Computed values

formula & symmetry & method & remark & maximum local magnetic moment [μ_B] & μ_0M_s [T] & energetic preference for ferromagnetism over the lowest-lying alternative ordering [meV per magnetic atom] \\
\hline
Cs2LiV3F12 & R-3m & r2SCAN+U & the magnetic order is undecided & 1.51 & 0.25 & 0.0 \\